Q: What does r2SCAN+rVV10 give for Mg2Ga2TeSeBr4 (R3m)?
A: The bulk modulus is 24 GPa.

Task: estimate the DFT-r2SCAN result for Al₄O₁₂Si₃ (I4̄2d, No. 122).
Answer: bulk modulus 213 GPa

Task: estimate the r2SCAN+rVV10 result for In5Al4P9 (I-4m2).
Answer: bulk modulus 80 GPa

Q: What does DFT-PBEsol give for N₆ZnZr₄ (C2/m, No. 12)?
A: The bulk modulus is 174 GPa.